LiVMoO$_6$ (Cm, monoclinic)
functional: r2SCAN meta-GGA
average Bader volume of Li: 3.5 Å³
average Bader volume of V: 6.8 Å³
average Bader volume of Mo: 9.1 Å³
average Bader volume of O: 14.2 Å³

Au2S (Cmcm)
functional: r2SCAN meta-GGA
average Bader volume of Au: 26.0 Å³
average Bader volume of S: 19.6 Å³

Cs$_3$GeCl$_6$ (P2$_1$/c, monoclinic)
functional: r²SCAN+rVV10
average Bader volume of Cs: 38.9 Å³
average Bader volume of Ge: 12.1 Å³
average Bader volume of Cl: 34.5 Å³

Rb$_3$TcH$_8$ (I$\bar{4}$2m, tetragonal)
functional: r2SCAN meta-GGA
average Bader volume of Rb: 28.1 Å³
average Bader volume of Tc: 15.1 Å³
average Bader volume of H: 9.8 Å³

U$_2$MnCo$_3$Si$_4$ (P$\bar{4}$m2, tetragonal)
functional: r2SCAN meta-GGA
average Bader volume of U: 19.1 Å³
average Bader volume of Mn: 12.3 Å³
average Bader volume of Co: 13.7 Å³
average Bader volume of Si: 14.1 Å³

Bi$_2$CoFeO$_6$ (P4mm, tetragonal)
functional: r²SCAN+U
average Bader volume of Bi: 18.7 Å³
average Bader volume of Co: 8.7 Å³
average Bader volume of Fe: 8.7 Å³
average Bader volume of O: 12.9 Å³

Mo$_3$SeBr$_7$ (P3m1, trigonal)
functional: r²SCAN+U+rVV10
average Bader volume of Mo: 15.6 Å³
average Bader volume of Se: 30.4 Å³
average Bader volume of Br: 33.1 Å³

Cs3PdH7 (P4/mbm)
functional: r2SCAN meta-GGA
average Bader volume of Cs: 39.2 Å³
average Bader volume of Pd: 19.0 Å³
average Bader volume of H: 11.9 Å³

Ag$_2$NiCl$_4$ (Cmmm, orthorhombic)
functional: r²SCAN+U
average Bader volume of Ag: 19.9 Å³
average Bader volume of Ni: 10.4 Å³
average Bader volume of Cl: 25.4 Å³

LaY$_2$AlO (P4/mmm, tetragonal)
functional: r2SCAN meta-GGA
average Bader volume of La: 24.6 Å³
average Bader volume of Y: 19.0 Å³
average Bader volume of Al: 38.2 Å³
average Bader volume of O: 12.5 Å³

Mg2CdBr6·12H2O (R-3)
functional: r²SCAN+rVV10
average Bader volume of Mg: 4.6 Å³
average Bader volume of Cd: 17.1 Å³
average Bader volume of O: 18.2 Å³
average Bader volume of H: 2.4 Å³
average Bader volume of Br: 38.1 Å³

CsInP2Se7 (C2)
functional: r²SCAN+rVV10
average Bader volume of Cs: 38.9 Å³
average Bader volume of In: 17.0 Å³
average Bader volume of P: 15.0 Å³
average Bader volume of Se: 34.3 Å³